Simulation summary

Formula & System & Method & Remark & Initial-state oxygen 1s core-electron binding energy minus its mean value in the film without defects [eV] & O 1s binding energy shift in the initial-state approximation, relative to the same atom without the defect [eV] \\
\hline
InGaZnO$_{4}$ with an amorphous structure & O atom (bonded to 1 In, 1 Ga and 1 Zn; 2.55 Å from the defect) at interstitial H (charge -1; as H on metal; nearest metals Ga at 1.5 Å, Zn at 2.3 Å, Ga at 2.5 Å, Ga at 2.9 Å and Zn at 3.0 Å) & DFT-r2SCAN & not checked against measurements; a learned potential made the glass; the structure isn't a minimum in HSE06; usually not the lowest form at this charge; without the cell's charged background, about 0.2 eV higher per unit of positive charge; with the core hole its sign may differ & 0.23 & 0.17 \\